DFT results

MgO [Fm-3m], Rh on Mg's site, charge 0, spin 1/2, about D4h symmetry, nucleus: Mg with 6 O at 1.98 to 2.12 Å, 4.26 Å from the atom with the most spin, mean of 2 alike by PBEsol on HSE06 geometries (remark: the isotropic part lacks core polarization) → isotropic part of the ²⁵Mg hyperfine tensor -6.67 MHz, anisotropic ²⁵Mg hyperfine coupling constant b (A∥ = a + 2b) -0.49 MHz
4H-silicon carbide [P6₃mc], complex formed by a substitutional Mg impurity at the Si site and a substitutional B impurity at the Si site, 4H polytype, charge -2, spin 1/2, on the quasi-cubic site of Si and the quasi-cubic site of Si, about C1 symmetry, nucleus: Mg with 4 C at 2.07 to 2.20 Å, part of the defect, 2.2 Å from the atom with the most spin by DD-PBE0 on HSE06 geometries (remark: the isotropic part lacks core polarization) → isotropic part of the ²⁵Mg hyperfine tensor 0.35 MHz, anisotropic ²⁵Mg hyperfine coupling constant b (A∥ = a + 2b) -3.33 MHz